Calculated properties

MgSnN2 (P3m1, No. 156) / MACE-MPA-0+D3(BJ) (machine-learned potential) (remark: without LO-TO splitting) / highest Γ-point phonon frequency: 643 cm^-1
stumpflite (PtSb) / DFT (r2SCAN) / average DOS within approximately ±0.2 eV of the Fermi level: 0.432 states/eV per atom / avg. Fermi velocity vF: 8.119 10⁵ m/s
Hg2Be5S6Te (R3m, No. 160) / DFT (PBEsol) / volume per atom: 18.1 Å³ per atom
ordered CdSe0.5Te0.5 (P3m1, No. 156), biaxially strained by -1.5% in the (11-20) plane, cell otherwise fixed / HSE06@PBE / computed band gap: 1.03 eV
Fe2CoNiB4 (Pm, No. 6), -2% isotropic strain within the (001) plane / DFT (PBE) / average DOS within approximately ±0.2 eV of the Fermi level: 0.489 states/eV per atom / spin polarization near EF: -54.91 % / largest atomic spin magnetic moment: 0.949 Bohr magnetons / ΔE vs. the undeformed cell: 8.238 meV atom⁻¹ / average in-plane normal stress (+ tensile, − compressive): -8.410 GPa
MnFe2NiB2 (Cmm2, No. 35) / SevenNet-l3i5 (machine-learned potential) / compression modulus: 242 GPa
Au2PdSn (Fm-3m, No. 225) / DFT (r2SCAN) / volume per atom: 18.0 Å³ per atom
Hg2ZnSe3 (C2, No. 5) / DFT (PBE) / density: 7.146 g/cm³ / average nearest-neighbor distance: 2.512 Å / unit cell dimension a: 6.830 Å / lattice parameter b: 4.874 Å / unit-cell edge length c: 9.868 Å / conventional unit cell angle β: 95.66 deg
NaHP2O6 (R32, No. 155) / PBE+D3(BJ) (remark: doubtful) / hole effective mass mh* harmonically averaged over directions: 2.224 m0
Cd3Mg3S5Se (P3m1) / MACE-MPA-0 (machine-learned potential) / heat of formation: -1.00 eV per atom
InGaAlN3 (Cm) / PBE+D3 / me*: 0.16 m0
TiCoNi2Al4 (Pm) / PET-OMat-S (machine-learned potential) (remark: without LO-TO splitting) / highest Γ-point phonon frequency: 386 cm^-1
ReSSe (P-6m2, No. 187) / PBE+D3(BJ) / lowest zone-centre optic mode frequency (negative when imaginary): 29.72 cm^-1
GePtS2Se2 (P3m1, No. 156), -1.5% isotropic strain within the (0001) plane / PBE+D3(BJ) / (0001) out-of-plane strain: 2.253 %
Ba3HfSn2O9 (P4/mmm, No. 123) / DFT (PBE) / me*: 0.23 m0
MnGaSe2I (P2/m, No. 10) / DFT (PBE) (remark: not the ground state; doubtful: it includes the strain energy of another functional's geometry) / heat of formation: -0.24 eV per atom
MgZn2O3 (P3m1, No. 156) / MACE-MPA-0 (machine-learned potential) / volume per atom: 12.4 Å³ per atom
SbVSe4 (P-6m2, No. 187), with the lattice vectors of SbVS4 / PBE+D3(BJ) / average DOS within approximately ±0.2 eV of the Fermi level: 0.605 states/eV per atom / spin polarization near EF: -23.60 % / largest atomic spin magnetic moment: 0.610 Bohr magnetons
BaCuB2O5 (C2, No. 5) / DFT (PBE) (remark: doubtful) / computed band gap: 0.75 eV
AuF (I4/mmm, No. 139) / r²SCAN+D3(BJ) (remark: doubtful) / unit-cell edge length c: 10.65 Å
TaSbO5 (I4mm, No. 107) / PET-OMAD-S (machine-learned potential) / lowest zone-centre optic mode frequency (negative when imaginary): -138.1 cm^-1
fluorite CdF2 (Fm-3m, No. 225), -3.6% isotropic strain within the (001) plane / DFT (PBEsol) / density: 6.683 g/cm³ / average nearest-neighbor distance: 2.300 Å / minimum first-shell coordination distance d_min of Cd: 2.300 Å / first-shell Cd bond distance (max.): 2.300 Å / (001) out-of-plane strain: 3.082 % [expt.: unstrained CdF2 (CaF2 type, Fm-3m): density = 6.351 g/cm³ (powder, 303 K, X-ray diffraction)]
FeNiSi4 (R-3m, No. 166) / PET-OMat-S (machine-learned potential) (remark: without LO-TO splitting) / highest Γ-point phonon frequency: 351 cm^-1
NaI (Fm-3m, No. 225), uniaxial strain ∥ [111]: -4.5%, transverse dimensions constant / DFT (r2SCAN) / hole effective mass mh* harmonically averaged over directions: 0.771 m0 / ΔE vs. the undeformed cell: 6.526 meV atom⁻¹ / applied uniaxial stress (σ > 0 for tension): -1.363 GPa
NbWS4, free-standing 2D crystal, under an in-plane biaxial strain of +2.4% / RPBE / average DOS within approximately ±0.2 eV of the Fermi level: 0.418 states/eV per atom
Ge2COS (Cc, No. 9), -1.5% isotropic strain within the (001) plane / DFT (PBEsol) (remark: doubtful) / hole effective mass mh* harmonically averaged over directions: 1.601 m0
Mn2FeSb (F-43m, No. 216) / DFT (r2SCAN) / net magnetic moment μ: 1.90 μB/atom
ScInAl2N4 (P2/m, No. 10), biaxially strained by +2% in the (001) plane, cell otherwise fixed / DFT (PBE) / computed lowest direct band-gap energy E_dir: 1.750 eV
ordered Na0.25Rb0.75H (Pmmm, No. 47) / DFT-LDA / hole effective mass mh* harmonically averaged over directions: 0.656 m0
SrSiSb2 (P3m1) / DFT (PBEsol) / density: 4.534 g/cm³ / average nearest-neighbor distance: 2.738 Å / unit cell dimension a: 4.021 Å / unit-cell edge length c: 9.397 Å / average distance from the Sr site to its 4 nearest neighbors: 3.289 Å
ordered Ge0.875Si0.125 (P3m1, No. 156) / GFN1-xTB (tight binding) / volume per atom: 24.0 Å³ per atom
rutile SnO2 (P42/mnm) / PBE0@PBE / computed lowest direct band-gap energy E_dir: 3.403 eV [expt.: band gap = 3.5 eV (rutile)]